* Zr_Zn-doped Zn$_{2}$SnO$_{4}$ (P$_{4122}$) at 12.5% site fraction, 3.1×10²¹ Zr/cm³, neutral dopant in a periodic supercell, site coordinated by 4 O, undoped r2SCAN lattice parameters, site symmetry 1, without SOC: LAK on r2SCAN geometries (remark: not checked against measurements; the host is distorted throughout the cell; another form is close in energy, and other methods may prefer it) mean energy E$_{d}$ − E$_{v}$ of the Zr-derived d level within the conduction band 5.68 eV, energy above the valence band edge of the bottom of the conduction-band Zr d level 4.22 eV, energy above the valence band edge of the top of the Zr d level in the conduction band 8.62 eV, fractional occupancy f of the Zr d resonance in the conduction band 0.0 %, Zr weight (Zr d level in CB) 47 %